Simulation summary

harmonic transition-state theory on optB88-vdW//rev-vdW-DF2 predicts that the reaction RuCp2* + O* → Ru(cyclo[CCHCHCHCH])(Cp)* + OH* on Ru(0001) (remark: the same calculation in rev-vdW-DF2 missed its lab check on barriers) has a log10 of the forward rate constant in s⁻¹ (200 °C, per site at unit coverages) of 4.6, a log10 of the forward rate constant in s⁻¹ (300 °C, per site at unit coverages) of 5.9, a log10 of the forward rate constant in s⁻¹ (400 °C, per site at unit coverages) of 6.9 and a log10 of the backward rate constant in s⁻¹ (300 °C, per site at unit coverages) of -8.9.
harmonic transition-state theory on r2SCAN+rVV10//rev-vdW-DF2 gives the reaction CH2CHCH2O* → CH2CHCHO* + H* on Rh(111) (remark: the same calculation in rev-vdW-DF2 missed its lab check on barriers; the slab's lower magnetic state isn't used) a log10 of the forward rate constant in s⁻¹ (200 °C) of 12.3, a log10 of the forward rate constant in s⁻¹ (300 °C) of 12.4, a log10 of the forward rate constant in s⁻¹ (400 °C) of 12.6 and a log10 of the backward rate constant in s⁻¹ (300 °C, per site at unit coverages) of 4.8.
harmonic transition-state theory on rev-vdW-DF2 predicts that CH$_3$CH$_2$C(O)CHCHCHCH* + O* → CH$_3$CHC(O)CHCHCHCH* + OH* on Ir(111) (remark: this method missed its lab check on barriers; the barrier may be too low, as DFT didn't follow the whole path) has a log10 of the forward rate constant in s⁻¹ (200 °C, per site at unit coverages) of 4.9, a log10 of the forward rate constant in s⁻¹ (300 °C, per site at unit coverages) of 6.2, a log10 of the forward rate constant in s⁻¹ (400 °C, per site at unit coverages) of 7.2 and a log10 of the backward rate constant in s⁻¹ (300 °C, per site at unit coverages) of 5.4.
harmonic transition-state theory on RPBE//rev-vdW-DF2 predicts that MoF$_6$* + Al* → MoF$_5$* + AlF* on Mo(110) (remark: an adsorbed state has a lower form, perhaps behind a barrier; the barrier may be too low, as DFT didn't follow the whole path) has a log10 of the forward rate constant in s⁻¹ (200 °C, per site at unit coverages) of 11.8, a log10 of the forward rate constant in s⁻¹ (300 °C, per site at unit coverages) of 12.0 and a log10 of the forward rate constant in s⁻¹ (400 °C, per site at unit coverages) of 12.1.
harmonic transition-state theory on RPBE//rev-vdW-DF2 gives the surface reaction TiF$_4$(ads) + SiH$_3$(ads) → TiF$_3$(ads) + SiH$_3$F(ads) on Si-terminated C54 TiSi$_2$(111) (remark: only an estimate, as no saddle converged) a log10 of the forward rate constant in s⁻¹ (200 °C, per site at unit coverages) of 2.3, a log10 of the forward rate constant in s⁻¹ (300 °C, per site at unit coverages) of 4.0, a log10 of the forward rate constant in s⁻¹ (400 °C, per site at unit coverages) of 5.2 and a log10 of the backward rate constant in s⁻¹ (300 °C, per site at unit coverages) of 5.7.